Simulation summary

## amorphous SiO2 with 4.1 OH per nm², reaction O-H* + (O)2Sn(NMe2)2* → (O)3Sn(NMe2)* + HNMe2 (later ligand exchange; following O-H* + Sn(NMe2)4 → O-Sn(NMe2)3* + HNMe2 and then O-H* + O-Sn(NMe2)3* → (O)2Sn(NMe2)2* + HNMe2; the grafted Sn is bonded to two O of the surface), 1.45 nm² cell
r2SCAN+rVV10 results
remark: may be largely strain; one patch of a glass that a learned potential made
change in zero-point energy on reaction to the separated products: -0.03 eV

## clean α-Al₂O₃(0001) surface, etch step (*F)2(*O)3AlF → the surface without it + AlF3(g) (AlF3 leaving; once the site has reacted with 3 HF), surface unit cell of 1.37 nm²
r2SCAN+rVV10 results
remark: other bonds change too
zero-point vibrational energy correction to the reaction energy, final state the separated products: -0.03 eV

## Si(111), with one H on each top Si atom, etch step (*Si)Si(OH)3 + H2O(g) → *SiH + Si(OH)4(g) (H2O breaking the last Si-Si back bond; once the site has reacted with 2 H2O), 1.15 nm² cell
r2SCAN+rVV10 results
remark: may include the relief of strain in an etched pit
zero-point vibrational energy (ZPVE) correction to the reaction energy, with reactants and products at infinite separation: 0.00 eV

## otherwise hydrogen-covered (0001̄) face of 4H-SiC with bilayer steps, reaction SiH2Cl2(g) → SiH2Cl* + Cl* (dissociative adsorption) at two neighbouring atoms of a step's edge (bare Si and bare Si), surface cell area 2.62 nm²
r2SCAN+rVV10 results
remark: a structure isn't fully relaxed; its electronic state is in doubt
zero-point correction to ΔE_rxn, from the separated reactants to the product: 0.05 eV

## clean RuAl(110), etch step CCl4(g) → CCl3 (on 1 Ru) + Cl (on 1 Ru), where the CCl3 is held only through its Cl, with no bond from its C to the surface (CCl4 breaking its C-Cl bond), surface unit cell of 1.00 nm²
r2SCAN+rVV10 results
remark: a far lower form of the product probably exists; its electronic state is in doubt; r2SCAN+rVV10's magnetism here may be an artefact; the product is barely a minimum
change in zero-point energy from the separated reactants to the product: -0.02 eV

## LaAlO₃ (amorphous), reaction La-O + HF → La-F + H-O of one molecule with one La-O bond, attack at La in 6-fold O coordination, breaking a typical 2.5 Å bond to O, which has 1 Al and 3 La nearest neighbors and bond angles of 94°, 98° and 141° with that bond
r2SCAN+rVV10 results
remark: a learned potential made the glass; other bonds change too; the molecule falls apart with no barrier
ZPE-corrected minus uncorrected reaction energy (both measured from the free gas and the empty glass): 0.12 eV

## fluorinated bixbyite In2O3(111), with 3.4 bridging F per nm², etch step *InF + *O + HF(g) + H2O(g) → *InF-F + *O-H + H2O(g) (HF splitting its H-F bond over InF and O, with H2O as the proton's relay), at a site with one In that starts bonded to O at 2.15, O at 2.16, O at 2.20, O at 2.25, O at 2.27 and F at 2.28 Å, 1.78 nm² cell
r2SCAN+rVV10 results
remark: other bonds change too; the path is probably at a poor site; the product isn't quite the equation's
zero-point vibrational energy (ZPVE) correction to the reaction energy, with reactants and products at infinite separation: 0.11 eV

## Ru(0001) with 1.0 F/nm² on the terrace, etch step *RuOF + *F → RuOF2(g) (the Ru is an adatom, and takes F from the terrace), surface unit cell of 1.01 nm²
r2SCAN+rVV10 results
remark: the open-shell product is less sure
zero-point vibrational energy correction to the reaction energy, final state the separated products: -0.02 eV